First-principles data

crystal & system & method & remark & result \\
\hline
HfO$_{2}$:(Ta,N) in the polar Pca2₁ phase, 3.12% cation-site Ta and 1.56% anion-site N & unstressed, one Hf$_{31}$TaO$_{63}$N special quasi-random structure, single-domain, long axis labelled 1, positive 3 along the polarization relative to the fluorite parent phase & HSE06 & not checked against measurements & elastic stiffness C$_{11}$ 379 GPa; elastic stiffness C$_{22}$ 425 GPa; elastic stiffness C$_{33}$ 420 GPa; elastic stiffness C$_{23}$ 135 GPa; elastic stiffness C$_{13}$ 107 GPa; elastic stiffness C$_{12}$ 142 GPa \\
substoichiometric polar Pca2_1 Hf$_{0.5}$Zr$_{0.5}$O$_{2}$ with uncompensated oxygen vacancies occupying 3.12% of the O sublattice & Hf$_{16}$Zr$_{16}$O$_{62}$ SQS (one configuration), (001) film, in-plane strain +2% biaxial, single domain, long axis labelled 1, polarization axis labelled 3 with its sense taken from the fluorite parent & r2SCAN+rVV10 & not checked against measurements & elastic stiffness C$_{11}$ 287 GPa; elastic stiffness C$_{22}$ 361 GPa; elastic stiffness C$_{33}$ 316 GPa; elastic stiffness C$_{23}$ 103 GPa; elastic stiffness C$_{13}$ 76 GPa; elastic stiffness C$_{12}$ 93 GPa \\
wurtzite GaN with La on 16.7% of the cation sites & stress-free, one quasi-random Ga40La8N48 cell, single domain & LDA & not checked against measurements & elastic stiffness C$_{11}$ 264 GPa; elastic stiffness C$_{12}$ 131 GPa; elastic stiffness C$_{13}$ 108 GPa; elastic stiffness C$_{33}$ 287 GPa; elastic stiffness C$_{44}$ 65 GPa \\
(Ga, Lu)-codoped w-AlN with Ga on 16.7% and Lu on 16.7% of cation sites & zero pressure, one Al$_{32}$Ga$_{8}$Lu$_{8}$N$_{48}$ SQS, single-domain state & LDA & not checked against measurements & elastic stiffness C$_{11}$ 321 GPa; elastic stiffness C$_{12}$ 144 GPa; elastic stiffness C$_{13}$ 124 GPa; elastic stiffness C$_{33}$ 287 GPa; elastic stiffness C$_{44}$ 93 GPa \\
GaN (wurtzite), Sc content 33.3% of cation sites & (0001) thin film under 0% biaxial strain, one quasirandom Ga$_{32}$Sc$_{16}$N$_{48}$ supercell, monodomain state & r²SCAN & not checked against measurements & elastic stiffness C$_{11}$ 285 GPa; elastic stiffness C$_{12}$ 138 GPa; elastic stiffness C$_{13}$ 121 GPa; elastic stiffness C$_{33}$ 236 GPa; elastic stiffness C$_{44}$ 78 GPa \\
wurtzite AlN with Ga on 16.7% of the cation sites & stress-free, one quasi-random Al40Ga8N48 cell, single domain & LDA & not checked against measurements & elastic stiffness C$_{11}$ 390 GPa; elastic stiffness C$_{12}$ 142 GPa; elastic stiffness C$_{13}$ 109 GPa; elastic stiffness C$_{33}$ 384 GPa; elastic stiffness C$_{44}$ 111 GPa \\
wurtzite AlN with Be on 12.5% of the cation sites and Hf on 12.5% of the cation sites & stress-free, one quasi-random Al36Be6Hf6N48 cell, single domain & PBEsol & not checked against measurements & elastic stiffness C$_{11}$ 326 GPa; elastic stiffness C$_{12}$ 142 GPa; elastic stiffness C$_{13}$ 126 GPa; elastic stiffness C$_{33}$ 261 GPa; elastic stiffness C$_{44}$ 103 GPa \\
polar o-phase ZrO$_{2}$ with Si replacing 12.5% of the cations plane by plane, in adjacent cation planes normal to its a axis & zero stress, Zr$_{28}$Si$_{4}$O$_{64}$ supercell, single domain, axis 1 ∥ long axis, axis 3 ∥ P (fluorite reference) & r²SCAN & not checked against measurements & elastic stiffness C$_{11}$ 315 GPa; elastic stiffness C$_{22}$ 367 GPa; elastic stiffness C$_{33}$ 371 GPa; elastic stiffness C$_{23}$ 140 GPa; elastic stiffness C$_{13}$ 108 GPa; elastic stiffness C$_{12}$ 138 GPa \\
Ga$_{0.75}$Sc$_{0.25}$N (wurtzite), Gd content 12.5% of cation sites & zero pressure, one Ga$_{30}$Sc$_{12}$Gd$_{6}$N$_{48}$ SQS, single-domain state & LDA & not checked against measurements & elastic stiffness C$_{11}$ 255 GPa; elastic stiffness C$_{12}$ 145 GPa; elastic stiffness C$_{13}$ 125 GPa; elastic stiffness C$_{33}$ 201 GPa; elastic stiffness C$_{44}$ 72 GPa \\
(Mg, Si)-codoped w-AlN with Mg on 8.33% and Si on 8.33% of cation sites & zero pressure, one Al$_{40}$Mg$_{4}$Si$_{4}$N$_{48}$ SQS, single-domain state & LDA & not checked against measurements & elastic stiffness C$_{11}$ 380 GPa; elastic stiffness C$_{12}$ 140 GPa; elastic stiffness C$_{13}$ 111 GPa; elastic stiffness C$_{33}$ 349 GPa; elastic stiffness C$_{44}$ 111 GPa \\
wurtzite ZnO with Ca on 8.33% of the cation sites & stress-free, one quasi-random Zn44Ca4O48 cell, single domain & r2SCAN+rVV10 & not checked against measurements & elastic stiffness C$_{11}$ 198 GPa; elastic stiffness C$_{12}$ 129 GPa; elastic stiffness C$_{13}$ 115 GPa; elastic stiffness C$_{33}$ 185 GPa; elastic stiffness C$_{44}$ 35 GPa \\
polar o-HfO$_{2}$ (Pca21) with 12.5% Al on the cation sublattice, 3.12% compensating vacancies on the O sublattice and sequential dopant filling of neighboring cation planes normal to the a axis & zero stress, Hf$_{28}$Al$_{4}$O$_{62}$ supercell, single domain, axis 1 ∥ long axis, axis 3 ∥ P (fluorite reference) & LDA & not checked against measurements & elastic stiffness C$_{11}$ 300 GPa; elastic stiffness C$_{22}$ 370 GPa; elastic stiffness C$_{33}$ 356 GPa; elastic stiffness C$_{23}$ 112 GPa; elastic stiffness C$_{13}$ 80 GPa; elastic stiffness C$_{12}$ 115 GPa \\
(Be, Sn)-codoped w-AlN with Be on 25% and Sn on 25% of cation sites & zero pressure, one Al$_{24}$Be$_{12}$Sn$_{12}$N$_{48}$ SQS, single-domain state & HSE06 & not checked against measurements & elastic stiffness C$_{11}$ 323 GPa; elastic stiffness C$_{12}$ 111 GPa; elastic stiffness C$_{13}$ 106 GPa; elastic stiffness C$_{33}$ 321 GPa; elastic stiffness C$_{44}$ 100 GPa \\
HfO$_{2}$:La (Pca2₁, 6.25% cation-site substitution, 1.56% of O sites vacant for charge balance) & Hf$_{30}$La$_{2}$O$_{63}$ SQS (one configuration), (111) film, in-plane strain 0% biaxial, single domain, long axis labelled 1, polarization axis labelled 3 with its sense taken from the fluorite parent & r2SCAN+rVV10 & not checked against measurements & elastic stiffness C$_{11}$ 368 GPa; elastic stiffness C$_{22}$ 376 GPa; elastic stiffness C$_{33}$ 379 GPa; elastic stiffness C$_{23}$ 128 GPa; elastic stiffness C$_{13}$ 113 GPa; elastic stiffness C$_{12}$ 142 GPa \\
HfO$_{2}$:Gd (Pca2₁, 6.25% cation-site substitution, 1.56% of O sites vacant for charge balance) & Hf$_{30}$Gd$_{2}$O$_{63}$ SQS (one configuration), (001) film, in-plane strain 0% biaxial, single domain, long axis labelled 1, polarization axis labelled 3 with its sense taken from the fluorite parent & LDA & not checked against measurements & elastic stiffness C$_{11}$ 403 GPa; elastic stiffness C$_{22}$ 395 GPa; elastic stiffness C$_{33}$ 386 GPa; elastic stiffness C$_{23}$ 135 GPa; elastic stiffness C$_{13}$ 133 GPa; elastic stiffness C$_{12}$ 165 GPa \\
Al$_{0.67}$Sc$_{0.33}$N (wurtzite), Ga content 16.7% of cation sites & (0001) thin film under +2% biaxial strain, one quasirandom Al$_{24}$Sc$_{16}$Ga$_{8}$N$_{48}$ supercell, monodomain state & PBEsol & not checked against measurements & elastic stiffness C$_{11}$ 276 GPa; elastic stiffness C$_{12}$ 136 GPa; elastic stiffness C$_{13}$ 125 GPa; elastic stiffness C$_{33}$ 153 GPa; elastic stiffness C$_{44}$ 103 GPa \\
wurtzite-type ZnO containing Si at 2.08% of cation sites and charge-balancing cation vacancies at 2.08% of cation sites & zero pressure, one Zn$_{46}$SiO$_{48}$ SQS, single-domain state & HSE06 & not checked against measurements & elastic stiffness C$_{11}$ 199 GPa; elastic stiffness C$_{12}$ 111 GPa; elastic stiffness C$_{13}$ 96 GPa; elastic stiffness C$_{33}$ 206 GPa; elastic stiffness C$_{44}$ 42 GPa \\
GaN (wurtzite), Yb content 33.3% of cation sites & zero pressure, one Ga$_{32}$Yb$_{16}$N$_{48}$ SQS, single-domain state & HSE06 & not checked against measurements & elastic stiffness C$_{11}$ 256 GPa; elastic stiffness C$_{12}$ 129 GPa; elastic stiffness C$_{13}$ 117 GPa; elastic stiffness C$_{33}$ 220 GPa; elastic stiffness C$_{44}$ 72 GPa \\
Al$_{0.75}$Sc$_{0.25}$N (wurtzite), B content 8.33% of cation sites & (0001) thin film under +2% biaxial strain, one quasirandom Al$_{32}$Sc$_{12}$B$_{4}$N$_{48}$ supercell, monodomain state & PBEsol & not checked against measurements & elastic stiffness C$_{11}$ 267 GPa; elastic stiffness C$_{12}$ 122 GPa; elastic stiffness C$_{13}$ 115 GPa; elastic stiffness C$_{33}$ 172 GPa; elastic stiffness C$_{44}$ 105 GPa \\
(Ca, Si)-codoped w-Al$_{0.75}$Sc$_{0.25}$N with Ca on 2.08% and Si on 2.08% of cation sites & zero pressure, one Al$_{34}$Sc$_{12}$SiCaN$_{48}$ SQS, single-domain state & HSE06 & not checked against measurements & elastic stiffness C$_{11}$ 324 GPa; elastic stiffness C$_{12}$ 144 GPa; elastic stiffness C$_{13}$ 128 GPa; elastic stiffness C$_{33}$ 250 GPa; elastic stiffness C$_{44}$ 103 GPa \\
orthorhombic Pca2₁ HfO$_{2}$ & (101) thin film under -3% epitaxial strain, equal biaxial, single-domain, Cartesian 1 along the longest lattice vector, 3 along +P with fluorite as the zero of polarization & r2SCAN+rVV10 & not checked against measurements & elastic stiffness C$_{11}$ 468 GPa; elastic stiffness C$_{22}$ 406 GPa; elastic stiffness C$_{33}$ 411 GPa; elastic stiffness C$_{23}$ 146 GPa; elastic stiffness C$_{13}$ 145 GPa; elastic stiffness C$_{12}$ 206 GPa \\
(Ca, Si)-codoped w-Al$_{0.67}$Sc$_{0.33}$N with Ca on 2.08% and Si on 2.08% of cation sites & zero pressure, one Al$_{30}$Sc$_{16}$SiCaN$_{48}$ SQS, single-domain state & HSE06 & not checked against measurements & elastic stiffness C$_{11}$ 306 GPa; elastic stiffness C$_{12}$ 145 GPa; elastic stiffness C$_{13}$ 132 GPa; elastic stiffness C$_{33}$ 206 GPa; elastic stiffness C$_{44}$ 101 GPa \\
polar orthorhombic (Pca21) HfO2 with Mg on 6.25% of the cation sites and compensating vacancies on 3.12% of the O sites & (001) film at +2% biaxial strain, one quasi-random Hf30Mg2O62 cell, single domain, axis 1 the long one and 3 along the polarization as counted from fluorite & r²SCAN & not checked against measurements & elastic stiffness C$_{11}$ 245 GPa; elastic stiffness C$_{22}$ 355 GPa; elastic stiffness C$_{33}$ 368 GPa; elastic stiffness C$_{23}$ 109 GPa; elastic stiffness C$_{13}$ 71 GPa; elastic stiffness C$_{12}$ 71 GPa \\
(Zn, Ge)-codoped w-GaN with Zn on 8.33% and Ge on 8.33% of cation sites & zero pressure, one Ga$_{40}$Zn$_{4}$Ge$_{4}$N$_{48}$ SQS, single-domain state & PBEsol & not checked against measurements & elastic stiffness C$_{11}$ 334 GPa; elastic stiffness C$_{12}$ 126 GPa; elastic stiffness C$_{13}$ 92 GPa; elastic stiffness C$_{33}$ 367 GPa; elastic stiffness C$_{44}$ 88 GPa \\